crystal	space group	theory	result
Ga3Ge4MgSr2	P-4m2	r²SCAN	Ga 4s orbital occupancy per atom 1.2; mean energy of the filled gallium 4s states measured from the Fermi level -6.97 eV; Ga 4p orbital occupancy per atom 2.2; mean energy of the filled gallium 4p states measured from the Fermi level -4.36 eV; Ge 4s orbital occupancy per atom 1.5; mean energy of the filled germanium 4s states measured from the Fermi level -8.57 eV
CaCuZn6	P4/mmm	r²SCAN	Cu 3d orbital occupancy per atom 9.8; mean energy of the filled copper 3d states measured from the Fermi level -3.39 eV; Zn 3d orbital occupancy per atom 10; mean energy of the filled zinc 3d states measured from the Fermi level -7.43 eV